Computed values

| crystal | space group | system | theory | remark | result |
|---|---|---|---|---|---|
| aqueous Si-N acid hydrolysis of SiF3-NHSiH3 (SiN cluster model) with H3O⁺ | - | 2 additional explicit H₂O, etchant at 1 mol L⁻¹, associative reaction path | ωB97M-V/C-PCM//B3LYP-D4 | this method missed its lab check | free energy of the pre-reaction complex with respect to the isolated reactants at 25 °C 40.7 kJ mol⁻¹; first transition-state free energy referenced to the reactants at infinite separation (silicon–oxygen bond formation, 25 °C) 58.4 kJ mol⁻¹; relative free energy ΔG of the adduct IM1 at 25 °C (separated reactants taken as zero) 62.5 kJ mol⁻¹; Gibbs energy ΔG of transition state 2 (transfer of hydrogen) relative to the infinitely separated reactants at 25 °C 55.5 kJ mol⁻¹; ΔG of the second intermediate vs. separated reactants (adduct, 25 °C) 6.6 kJ mol⁻¹; free-energy change at 25 °C on going from the isolated reactants to the third transition state (formation of the Si-O bond) 17.6 kJ mol⁻¹ |
| reaction MoCp2Cl2* → Mo(cyclo[CCHCHCHCH])CpCl2* + H* on Mo(110) precovered with 6.8 Cl per nm² | - | cell cross-section 1.75 nm^2 | optB88-vdW//rev-vdW-DF2 | the same calculation in rev-vdW-DF2 missed its lab check on clean surfaces' barriers; an adsorbed state may be short-lived | activation energy (Ea) relative to the adsorbed reactant state 0.78 eV |
| cubic trimolybdenum silicide (Mo3Si) | Pm-3n, no. 223 | Cr3Si structure, under uniaxial tensile stress along [100] | PBEsol | past the first instability in r2SCAN | σ_true (tension, ε = 35%) 40.9 GPa; σ_true (tension, ε = 37.5%) 40.3 GPa |
| SiH2Cl2(ads) → SiH2Cl(ads) + Cl(ads) on WSi2(112) (tetragonal, Si termination, Br precoverage 6.4 nm⁻²) | - | cell cross-section 1.24 nm^2 | rev-vdW-DF2 | this method missed its lab check on clean surfaces' barriers; the surface itself rearranges; an adsorbed state may be short-lived; the layer has a lower arrangement that the search missed | activation energy (Ea) relative to the adsorbed reactant state 1.87 eV |
| A-type lanthanum oxide | - | complex formed by La-site Hf and La-site Hf, charge +1, spin 1/2, about C1 symmetry, nucleus: Hf with 6 O at 2.10 to 2.15 Å, part of the defect, 3.96 Å from the atom with the most spin | r²SCAN on HSE06 geometries | this charge is never the stable one | Voronoi spin population of the atom 0.005 electrons |
| β-Ga2O3 | C2/m | Ti on Ga's site next to a vacancy of O, on the Ga site with 6 O neighbours at a mean 2.00 Å and the O site with 3 Ga neighbours at a mean 1.87 Å, net spin 1 μB at charge +2 and 0 μB at charge +1, in a metastable form at charge +2 | r2SCAN | one charge is never the lowest (negative U); the pair isn't bound at some charges; the host also self-traps holes; such barriers missed their lab check, and real ones can be far lower | classical hole trapping barrier from configuration-coordinate potential energy curves, defect charge +1 before capture 0.03 eV; ΔEb for h⁺ capture (Marcus), initial charge state +1 0.03 eV |
| mixed Br/F-terminated Si(100)-(2×1), made from the one-Br-per-dimer-atom surface by replacing 0.8 Br per nm² with F | - | reaction Br(surface) + 1/2 F2(g) → F(surface) + 1/2 Br2(g), 1.18 nm^2 surface supercell | r²SCAN+rVV10 | this method missed its lab check on metals | average reaction energy from zero to this coverage -2.46 eV |
| V_O near the Al2O3/Ge(001) interface | - | d = 0.6 Å into a-Al2O3 from the lower Ge(001) interface (interface 2), site bonded to 1×Al + 2×Ge | r2SCAN | one site in one model; one charge is only metastable; the same calculation in HSE06 missed its lab check | (0/-1) charge transition level above the Ge VBM 1.21 eV |
| Sn-substituted TiSi(210) (one Si replaced in the terminating Si/Ti plane) | - | a > c > b | rev-vdW-DF2 | this method missed its lab check on pure metals; run without spin, though it may be magnetic | E_f(Sn_Si) with μ_Sn from solid α-Sn and μ_Si from solid Si 0.20 eV; solute segregation energy (zero at the corresponding site 5.0 Å deep, negative where this site is more stable) -1.69 eV |
| additional silver atom in the amorphous GeSe matrix | - | net charge +1, mean of per-cell minimum-energy sites | r2SCAN | a learned potential made the glass | Bader charge on the Ag atom 0.33 e; total spin magnetic moment 0.0 Bohr magnetons |
| amorphous In-Ga-Zn oxide (In:Ga:Zn = 3:2:1) | - | In atom (bonded to 5 O; 2.53 Å from the defect) at interstitial H (charge +1; as a hydroxyl; nearest metals Ga at 2.4 Å, In at 2.5 Å, In at 2.8 Å, In at 2.9 Å and In at 3.0 Å) | LAK on r²SCAN geometries | such values missed their lab check, which had only other elements; a learned potential made the glass | C_Q(¹¹⁵In) -164 MHz |
| a-In-Zn-O (cation ratio In:Zn = 1:5) | - | O atom (bonded to 4 Zn at 1.91 to 2.22 Å), melt-quench model no. 3, without defects | HSE06 on r²SCAN geometries | such values missed their lab check; a learned potential made the glass | ¹⁷O quadrupole coupling constant (C_Q) 2.35 MHz |
| oxygen vacancy in amorphous indium–gallium–zinc oxide (In:Ga:Zn atomic ratio 3:1:2) | - | sample of 24 electron-trapping sites, Fermi energy at the conduction band edge | DD-PBE0 | a learned potential made the glass; not checked against measurements | fraction of sites for which q = 0 is the stable charge state 67 %; fraction of sites for which q = +2 is the stable charge state 33 % |
| B at the Σ13 (431)[-111] symmetric tilt grain boundary in bcc W | - | interstitial, 0.98 solute atoms per nm² | PBEsol + SOC + Landauer transport | the same calculation in r2SCAN missed its lab check on pure metals' clean boundaries; the functionals differ widely on the added resistance; may not be converged | solute-induced increase in specific grain boundary resistance -0.010 fΩ m²; specific resistance 1.54 fΩ m²; mean probability of electron backscattering at the interface 54.1 %; Landauer conductance per unit area 0.3523 ×10¹⁵ S/m² |
| the gas-phase ion-pair formation e⁻ + V(NtBu)F3 → VF3⁻ + NtBu⁺ (rearranged) + e⁻ | - | - | B2GP-PLYP-D3(BJ)//ωB97X-D3(BJ) | not checked against measurements | thermodynamic energy threshold E_thr at 0 K 8.96 eV |
| nickel substituted for aluminum at the (112)[1-10] symmetrical tilt grain boundary in theta-CuAl2 | - | area per solute atom of 0.83 nm² | r2SCAN | not checked against measurements; the fracture surfaces are metastable | change in Griffith work of interfacial separation per solute atom (Rice-Wang, negative if embrittling), solute kept at the site where cleavage finds it 0.50 eV; segregation-induced change in ideal work of fracture per unit area, solute staying at its as-cleaved site 0.10 J/m^2; energy to transfer the solute from a substitutional site in bulk CuAl2 to the free-surface site where cleavage leaves it -0.56 eV |